Computed values

- FeCoNi2 [P4/mmm, no. 123]: HISS (remark: doubtful: it relaxed to a cell whose proportions differ from the given one's by over 8%) density of states N(E) averaged over approximately E_F ± 0.2 eV 0.338 states/eV per atom, spin polarisation near the Fermi level -51.95 %, highest spin magnetic moment among all atomic sites 3.444 μB
- BaCd2PtSi [I4mm, no. 107]: optB86b-vdW density of states N(E) averaged over approximately E_F ± 0.2 eV 0.457 states/eV per atom
- TiSe [P-6m2, no. 187]: GFN1-xTB (tight binding) density of states N(E) averaged over approximately E_F ± 0.2 eV 3.737 states/eV per atom, mean Fermi velocity ⟨v_F⟩ 0.488 10⁵ m/s
- ordered In0.5Ga0.5Sb [R3m, no. 160]: SCAN density of states N(E) averaged over approximately E_F ± 0.2 eV 0.037 states/eV per atom
- Si2Te [Cmcm, no. 63]: DFT-LDA density of states N(E) averaged over approximately E_F ± 0.2 eV 0.170 states/eV per atom
- Mn2As [P4/nmm], +2% uniaxial strain along [100]: mTASK density of states N(E) averaged over approximately E_F ± 0.2 eV 0.522 states/eV per atom, spin polarisation near the Fermi level -44.70 %, highest spin magnetic moment among all atomic sites 4.320 μB [expt.: unstrained Mn2As (Cu2Sb (C38) type, P4/nmm): ordered moment 3.5 μB (for Mn, 298 K, B site, neutron diffraction)]
- MgYCu2 [P63/mmc]: HISS density of states N(E) averaged over approximately E_F ± 0.2 eV 0.646 states/eV per atom
- Sc3Se2S2 [C2/m, no. 12], biaxially strained by +1% in the (001) plane: r2SCAN+SOC density of states N(E) averaged over approximately E_F ± 0.2 eV 0.301 states/eV per atom
- ordered TaAl1.5In0.5 [Fmmm, no. 69]: GGA-PBEsol density of states N(E) averaged over approximately E_F ± 0.2 eV 0.625 states/eV per atom, shear modulus (VRH average) 35.92 GPa, E_Hill 96.07 GPa, Poisson's ratio from the Hill-averaged bulk and shear moduli 0.337, longitudinal sound speed in the polycrystalline material 4.543 km s⁻¹, isotropic aggregate V_S 2.251 km s⁻¹
- Pt2Ge [I4/mmm, no. 139], in the unit cell of Pt2Si: r²SCAN density of states N(E) averaged over approximately E_F ± 0.2 eV 0.238 states/eV per atom, mean Fermi velocity ⟨v_F⟩ 11.01 10⁵ m/s, Drude ħω_p (rms average over x, y and z) 7.313 eV, in-plane Drude plasma frequency 6.027 eV, free-carrier plasma energy in the c direction 9.369 eV, ρ_0λ averaged over transport directions 11.02 10⁻¹⁶ Ω m²
- Ta3In [P4/mmm, no. 123]: GGA-PBEsol density of states N(E) averaged over approximately E_F ± 0.2 eV 0.556 states/eV per atom, mean Fermi velocity ⟨v_F⟩ 3.684 10⁵ m/s, shear modulus (VRH average) 80.20 GPa, E_Hill 207.8 GPa, elastic stiffness constant C11 255.2 GPa, elastic stiffness constant C12 151.8 GPa
- Ti5Ta [Cmmm]: r²SCAN density of states N(E) averaged over approximately E_F ± 0.2 eV 1.990 states/eV per atom
- Au2SnInSb [P3m1, no. 156]: r2SCAN+SOC density of states N(E) averaged over approximately E_F ± 0.2 eV 0.430 states/eV per atom
- D022 NbAl3, -1.5% [100] uniaxial strain: MS-B86bl density of states N(E) averaged over approximately E_F ± 0.2 eV 0.151 states/eV per atom, mean Fermi velocity ⟨v_F⟩ 2.927 10⁵ m/s, E_strain 2.483 meV/atom, tension-positive uniaxial stress -3.229 GPa
- L12 TiPd3, -1.5% [111] uniaxial strain: WC (remark: doubtful: the average over energy may be far from the value at the Fermi level itself, and can even change the other way) density of states N(E) averaged over approximately E_F ± 0.2 eV 0.578 states/eV per atom, mean Fermi velocity ⟨v_F⟩ 2.047 10⁵ m/s
- SbB3As4 [P-4m2, no. 115]: GFN1-xTB (tight binding) density of states N(E) averaged over approximately E_F ± 0.2 eV 0.235 states/eV per atom
- Ti3Au [P4/mmm]: TPSS density of states N(E) averaged over approximately E_F ± 0.2 eV 1.060 states/eV per atom, mean Fermi velocity ⟨v_F⟩ 1.933 10⁵ m/s
- Sc2SbBi [P6_3/mmc, no. 194], under an applied pressure of 1.5 GPa: LAK density of states N(E) averaged over approximately E_F ± 0.2 eV 0.192 states/eV per atom
- Mo2CGe [R3m, no. 160], in the unit cell of V2CGe: r2SCAN+SOC density of states N(E) averaged over approximately E_F ± 0.2 eV 0.510 states/eV per atom, mean Fermi velocity ⟨v_F⟩ 5.211 10⁵ m/s
- Ba2AuIn3 [Cm, no. 8], under an applied pressure of 2 GPa: r2SCAN+SOC density of states N(E) averaged over approximately E_F ± 0.2 eV 0.671 states/eV per atom
- CaNiC [P4_2/mmc, no. 131]: GGA-PBEsol density of states N(E) averaged over approximately E_F ± 0.2 eV 0.419 states/eV per atom, shear modulus (VRH average) 48.51 GPa, E_Hill 125.7 GPa, elastic stiffness constant C11 311.8 GPa, elastic stiffness constant C12 29.97 GPa, elastic stiffness constant C13 46.46 GPa
- LaNiCuGa [R3m, no. 160], +3% [1-100] uniaxial strain: rev-vdW-DF2 density of states N(E) averaged over approximately E_F ± 0.2 eV 0.712 states/eV per atom, mean Fermi velocity ⟨v_F⟩ 3.830 10⁵ m/s
- Sr2AgZn [Fm-3m, no. 225]: GGA-PBEsol density of states N(E) averaged over approximately E_F ± 0.2 eV 0.806 states/eV per atom, mean Fermi velocity ⟨v_F⟩ 5.211 10⁵ m/s, shear modulus (VRH average) 17.43 GPa, E_Hill 44.07 GPa, elastic stiffness constant C11 49.40 GPa, elastic stiffness constant C12 21.92 GPa
- Ti2Rh4SiGe [Cmmm], -0.75% biaxial strain in the (001) plane: HSE density of states N(E) averaged over approximately E_F ± 0.2 eV 0.119 states/eV per atom, E_strain 2.626 meV/atom, average in-plane stress (σ_xx + σ_yy)/2 (tensile > 0) -4.118 GPa